Computed values

At the PBE level, a 2D sheet of FeCrBr4 (remark: not the ground state) shows a vacuum work function of 4.55 eV. At the MACE-MPA-0 (machine-learned potential) level, ordered CdS0.25Se0.75 (space group Pmmm, orthorhombic) shows a bulk modulus of 60 GPa. According to r2SCAN+D3(BJ), ordered MoS0.5SeTe0.5 (space group P3m1, trigonal) (P3m1 order with 23% unlike pairs) has a cell volume per atom of 20.9 A^3/atom. According to PBEsol, ordered SrHf0.5Zr0.5O3 (space group I4/m, tetragonal) (-0.8% biaxial strain in the (001) plane) has a calculated lowest direct bandgap of 3.901 eV.